First-principles data

We ran PET-MAD-S 1.6 (machine-learned potential) on Cu4Si2TeSe5 [Cm] and found that its volume per atom is 21.6 Å3/atom.

When Ti<sub>2</sub>CrRu [Fm-3m] is calculated with PBEsol, the calculated band gap E<sub>g</sub> is 0.00 eV.